Calculated properties

a-InGaZnO (In:Ga:Zn = 1:3:2), O atom (bonded to 2 Ga and 1 Zn; 3.52 Å from the defect) at an O vacancy (charge +2; the missing O was bonded to 1 In, 1 Ga and 1 Zn; nearest metals In at 2.2 Å, Ga at 2.5 Å, Zn at 2.7 Å, Zn at 3.0 Å and Ga at 3.8 Å)
functional: HSE06 on r²SCAN geometries
remark: such values missed their lab check; a learned potential made the glass; includes a lasting rearrangement of the glass
nuclear quadrupole coupling constant C_Q of ¹⁷O: 5.84 MHz